{"compound": "TiTaN2", "space_group": "I41/amd", "system": "O trapped at a vacancy of Ti", "method": "r2SCAN meta-GGA", "remark": "not checked against measurements; the real crystal is probably full of vacancies, unlike this ideal one", "log10 of the vacancies per host atom needed to trap half of the O (100 °C)": -11.5, "log10 of the vacancies per host atom needed to trap half of the O (400 °C)": -6.8, "log10 of the vacancies per host atom needed to trap half of the O (800 °C)": -4.7}
{"compound": "N₅Ta₄", "space_group": "I4/m", "system": "V_Ta–O complex", "method": "PBEsol on rescaled r2SCAN geometries", "remark": "not checked against measurements", "log10 of the vacancies per host atom needed to trap half of the O (100 °C)": -18.6, "log10 of the vacancies per host atom needed to trap half of the O (400 °C)": -10.5, "log10 of the vacancies per host atom needed to trap half of the O (800 °C)": -6.8}